NH3 adsorbed on Ru(0001) precovered with 6.9 Cl per nm² (1.02 nm² cell) was studied in RPBE//rev-vdW-DF2 (remark: the same calculation in rev-vdW-DF2 missed its lab check on clean surfaces), where its binding energy to the surface (negative if bound) equals -0.52 eV and its change in adsorption energy relative to the clean surface (positive = weaker binding) equals 0.12 eV.

Al(C<sub>2</sub>H<sub>5</sub>)<sub>3</sub> on Al-terminated Al<sub>3</sub>Ti(110) with 2.9 preadsorbed N(CH<sub>3</sub>)<sub>2</sub> per nm² (supercell area of 1.4 nm²) was studied in r²SCAN+rVV10//rev-vdW-DF2 (remark: the same calculation in rev-vdW-DF2 missed its lab check on clean surfaces; it may split as it lands), where its binding energy to the surface (negative if bound) equals -0.84 eV.

BCl<sub>3</sub> adsorbed on low-cristobalite SiO<sub>2</sub>(101) with a surface NH<sub>2</sub> density of 4.9 nm⁻² (non-dissociative adsorption, θ = 0.61 nm⁻²) was studied in RPBE-D3//r²SCAN+rVV10 (remark: not checked against measurements; the surface is metastable, as it has a lower form), where its ΔE<sub>ads</sub> (negative means binding) equals -1.48 eV.

SiCl4 adsorbed on Si-terminated TaSi2(10-12) precovered with 6.5 Br per nm² (1.53 nm² cell) was studied in RPBE//rev-vdW-DF2 (remark: the same calculation in rev-vdW-DF2 missed its lab check on clean surfaces), where its binding energy to the surface (negative if bound) equals 0.20 eV and its change in adsorption energy relative to the clean surface (positive = weaker binding) equals -0.03 eV.

Mo(PhMe)2 adsorbed on Mo(110) precovered with 9.1 H per nm² (supercell area of 1.75 nm²) was studied in optB88-vdW//rev-vdW-DF2 (remark: the same calculation in rev-vdW-DF2 missed its lab check on clean surfaces), where its binding energy to the surface (negative if bound) equals -1.63 eV and its change in adsorption energy relative to the clean surface (positive = weaker binding) equals 0.31 eV.

the MoCl<sub>4</sub>/MoSi<sub>2</sub>(112) adsorption system (tetragonal phase, Si-terminated, 16.9 Si/nm² preadsorbed) (supercell area of 1.24 nm²) was studied in rev-vdW-DF2 (remark: this method missed its lab check on clean surfaces; the surface itself rearranges; the layer rearranges into a lower form than its reference; the layer has a lower arrangement that the search missed), where its binding energy to the surface (negative if bound) equals -2.89 eV.

CoCl2 adsorbed on Si-terminated CoSi2(111) precovered with 6.3 I per nm² (1.12 nm² cell) was studied in optB88-vdW//rev-vdW-DF2 (remark: the same calculation in rev-vdW-DF2 missed its lab check on clean surfaces; the layer rearranges into a lower form than its reference), where its binding energy to the surface (negative if bound) equals -2.54 eV and its change in adsorption energy relative to the clean surface (positive = weaker binding) equals 0.83 eV.

adsorbed SiH<sub>2</sub>Cl<sub>2</sub> on NiSi(111) (mixed Ni/Si termination, Ni precoverage 7.8 nm⁻²) (supercell area of 1.16 nm²) was studied in optB88-vdW//rev-vdW-DF2 (remark: the same calculation in rev-vdW-DF2 missed its lab check on clean surfaces; a pose with a barely broken bond is lower; an adsorbed state may be short-lived; it may split as it lands), where its binding energy to the surface (negative if bound) equals -1.70 eV.